Simulation summary

At the ωB97X-D3(BJ) level, gaseous FeCl(CO) (name: carbonylchloroiron) shows a zero-point vibrational energy of 0.235 eV, a lowest harmonic vibrational frequency of 28 1/cm and a highest harmonic frequency of 2137 1/cm. At the ωB97X-D3(BJ) level, gaseous BCl3(SMe2)⁻ (doublet, in loosely held pieces, anion of: trichloro(dimethyl sulfide)boron) shows a zero-point vibrational energy of 2.120 eV. At the ωB97X-D3(BJ) level, gaseous Nb(NEt2)3⁻ (quartet, anion of: tris(diethylamido)niobium) shows a zero-point vibrational energy of 11.218 eV. According to ωB97X-D3(BJ), gaseous Te(iPr)F⁺ (doublet, cation of: fluoro(isopropyl)tellurium) has a zero-point vibrational energy of 2.615 eV.